Y–Xe pair (neutral atoms, isolated), lowest state found, E(AB) − E(A) − E(B) | scalar-relativistic LDA (remark: not checked against measurements) | interatomic potential energy U(r) at r = 1.4 Å 65.34 eV | interatomic potential energy U(r) at r = 1.5 Å 46.63 eV | interatomic potential energy U(r) at r = 1.6 Å 32.85 eV | interatomic potential energy U(r) at r = 1.8 Å 16.33 eV | interatomic potential energy U(r) at r = 2 Å 8.032 eV | interatomic potential energy U(r) at r = 2.2 Å 3.769 eV
Mo(110) (clean surface), Hf atom (bonded to 3 N and 5 C) of intact adsorbed HfCp(NMe2)3, adsorption density 0.89 nm⁻² | PBEsol ΔSCF on r2SCAN+rVV10 geometries (remark: not checked against measurements; less sure for a transition metal in a compound) | core-level Hf 4f7/2 binding-energy shift (relative to Hf bonded to 3 N and 5 C in gaseous HfCp(NMe2)3, after adding the adsorbate-free surface's work function) 0.11 eV